Simulation summary

crystal; system; method; remark; ¹⁷O quadrupolar coupling constant C_Q [MHz]
amorphous InGaZnO4 of low density (4.75 g/cm³); "O atom (bonded to 1 In, 1 Ga and 1 Zn; 2.90 Å from the defect) at an O vacancy holding two H (charge +2; as one H on metal and a hydroxyl; the missing O was bonded to 2 In and 1 Ga; nearest metals Ga at 1.7 Å, In at 2.0 Å, In at 2.3 Å, In at 3.6 Å and Zn at 4.6 Å)"; HSE06 on r2SCAN geometries; "such values missed their lab check; a learned potential made the glass; the sign means little, as η is near 1"; -5.27